According to HSE06, intermetallic K2CdSn [#63] has a theoretical widest gap near the Fermi level of 0.297 eV and a theoretical gap between filled and empty levels of 0.297 eV.